Simulation summary

* t-ZrO$_2$ (101) slab in vacuum (P42/nmc, 6 cation layers), indexed on a 3.6 × 3.6 × 5.2 Å cell, with 2 H2O taken up on each face, doped with 1 Sr for Zr and 1 O vacancy per 45 Å² cell, dopants in the second cation layer: r2SCAN on r2SCAN+rVV10 geometries (remark: the same calculation in r2SCAN+rVV10 missed its lab check; includes a lasting rearrangement of the host; includes a rearrangement of a face with the dopants in the middle) segregation energy relative to the film midplane, with E$_{seg}$ < 0 meaning segregation is favourable -0.652 eV per Sr
* free-standing (001) slab of monoclinic (P21/c) Hf$_{0.5}$Zr$_{0.5}$O$_2$ with 6 cation layers, Hf and Zr on alternating planes, 2×1 lateral cell, bare faces, 1 Sr_Hf + 1 V_O in each 53 Å² cell, dopants in the first subsurface cation plane of the face that had the lower vacuum level prior to doping: r2SCAN+rVV10 (remark: this method missed its lab check; includes a lasting rearrangement of the host) segregation energy relative to the film midplane, with E$_{seg}$ < 0 meaning segregation is favourable -0.650 eV per Sr